DFT results

a-Si$_3$N$_4$ with an areal density of 4.3 per nm² for NH$_2$ and 4.3 per nm² for NH, reaction Mo(CO)6 → MoC6O6(NH2)* (in which the surface's Si-N bond parts, with what it took from the surface in brackets) at a full inhibitor layer of hexafluoroacetylacetone (enol) (bound by Hhfac + NH2* → C5HO2F6* + NH3; 1.7 per nm²), surface cell area 1.16 nm², p = 10 Pa / transition-state theory on ωB97M-V//r²SCAN+rVV10 (remark: not checked against measurements; its edge-sharing tetrahedra may be unusually reactive; one patch of a glass that a learned potential made; the slab has a lower form; with estimated vibrations) / log10 k$_{fwd}$ (k$_{fwd}$ in s⁻¹, adsorbed reactant) at 250 °C -6.2
amorphous SiO$_2$ surface bearing 4.1 OH groups per nm², reaction [C2F3O2]* + HfCl4 → Cl* + [C2F3O2]HfCl3 at a full inhibitor layer of CF3COOH (bound by CF3COOH + OH* → C2O2F3* + H2O; 3.4 per nm²), less one molecule per cell,, surface cell area 1.45 nm², p = 10 Pa / transition-state theory on HSE06-D3(BJ)//r²SCAN+rVV10 (remark: not checked against measurements; one patch of a glass that a learned potential made; the slab has a lower form; with estimated vibrations) / log10 k$_{fwd}$ (k$_{fwd}$ in s⁻¹, adsorbed reactant) at 250 °C -0.4